Calculated properties

crystal & space group & system & functional & remark & result \\
\hline
Mn$_2$InGa$_2$ & Cmmm, No. 65 & - & r²SCAN & not the ground state & density of states within about 0.2 eV of the Fermi energy 0.374 states/eV per atom; degree of spin polarisation around E$_F$ -2.39 %; largest atomic spin magnetic moment 3.896 Bohr magnetons \\
BAl$_2$N$_3$ & Cc, No. 9 & - & r²SCAN & - & lattice parameter along the a axis 5.031 angstrom; unit-cell parameter b 8.808 angstrom; unit cell dimension c 5.006 angstrom; crystal density 3.366 g/cm³; average distance from each atom to its closest neighbor 1.689 angstrom; ∠(a, c) of the conventional cell 108.2 degrees \\
BaLaNO & R3m, No. 160 & - & MACE-MPA-0 (machine-learned potential) & - & formation energy from the elements -1.96 eV/atom \\
BaNiZnAl$_2$ & I4mm, No. 107 & - & r²SCAN & - & B$_0$ 42 GPa \\
BiInSe$_3$ & P2$_1$/m, No. 11 & - & r2SCAN+D3(BJ)-ATM & - & V/N 28.2 Å^3/atom \\
CoNiCu & I4mm & - & r²SCAN & - & lattice parameter along the a axis 2.470 angstrom; unit cell dimension c 10.72 angstrom; crystal density 9.197 g/cm³; average distance from each atom to its closest neighbor 2.448 angstrom \\
PbMgSSe & C2/m, No. 12 & - & PBEsol & - & V/N 27.3 Å^3/atom \\
monoclinic ZrMo$_2$O$_8$ & C2/c, No. 15 & uniaxial strain ∥ [010]: -1.6% & PBEsol & - & lowest zone-center optical phonon frequency (negative if imaginary) 60.14 cm-1; average electronic part of the relative permittivity 5.024; direction-averaged n(0) 2.241 \\
Pb3PO4F3 & P1 & - & SevenNet-0 (machine-learned potential) & - & B$_0$ 17 GPa \\
Ga$_3$Al$_3$P$_2$Bi$_4$ & P3m1, No. 156 & - & PBEsol & - & formation energy from the elements 0.01 eV/atom \\
BaPdGe$_3$ & I4mm, No. 107 & uniaxial strain ∥ [110]: -3% & SevenNet-l3i5 (machine-learned potential) & - & strain energy per atom 2.804 meV atom⁻¹; uniaxial normal stress (compression negative) -1.359 GPa \\
Al$_5$As$_2$Sb$_3$ & R$\bar{3}$m, No. 166 & - & PBEsol & without LO-TO splitting & highest-frequency Γ mode without LO–TO splitting 285 cm-1 \\
Ca2Cu2AsSb & P-6m2 & +2.4% biaxial strain in the (10-10) plane, other dimensions held & r²SCAN & - & average distance from each atom to its closest neighbor 2.725 angstrom; minimum first-shell distance around Sb 2.508 angstrom; maximum first-shell Sb–neighbour separation r$_{max}$ 2.519 angstrom \\
MoAu & P2$_1$/m, No. 11 & - & HSE06 & - & mean Fermi velocity ⟨v$_F$⟩ 6.794 10⁵ m/s \\
Tl$_2$PtBr$_5$F & I4mm, No. 107 & - & PBEsol & - & V/N 27.8 Å^3/atom \\
Sr2ZnSe2F2 & P-4m2 & on the lattice of Sr2ZnTe2F2 & evGW@r2SCAN & - & computed E$_g$ (direct) 3.456 eV \\
Na3Li3TePo2 & Imm2 & - & WC & doubtful: it includes the strain energy of another functional's geometry & alloy formation enthalpy from the Immm parent compounds Na$_6$TePo$_2$ and Li$_6$TePo$_2$ 45.03 meV atom⁻¹ \\
Mn$_2$CdHgS$_3$Se & Pm, No. 6 & - & HSE06 & not the ground state & average of the 4 shortest interatomic distances from the Mn site 2.485 angstrom \\
elpasolite Cs$_2$NaYBr$_6$ & Fm$\bar{3}$m, No. 225 & - & HSE06@PBE & - & computed E$_g$ (direct) 5.623 eV \\
Sr2Ir2InSi & P4mm & - & r²SCAN & - & phonon-limited basal-plane resistivity at 300 K 42.82 μΩ-cm; phonon-induced electrical resistivity in the c direction at 300 K 36.84 μΩ-cm; electron-phonon coupling constant λ 0.301; mean free path l$_e$ of conduction electrons at 300 K 6.186 nm \\
IrAuCu$_2$ & R3m, No. 160 & - & r2SCAN+rVV10 & - & density of states within about 0.2 eV of the Fermi energy 0.606 states/eV per atom; mean Fermi velocity ⟨v$_F$⟩ 4.545 10⁵ m/s \\
KLiB2O4 & I-4 & - & r²SCAN & - & average electron effective mass 0.66 m₀ \\
KInS & P2$_1$/m, No. 11 & - & PET-OMat-S+D3(BJ) (machine-learned potential) & - & B$_0$ 16 GPa \\
NaMgLaAg & F$\bar{4}$3m, No. 216 & - & PBEsol & - & formation energy from the elements 0.03 eV/atom \\